First-principles data

r2SCAN predicts that Li2TaNbO6 [R3] has a bulk modulus B0 of 125 GPa.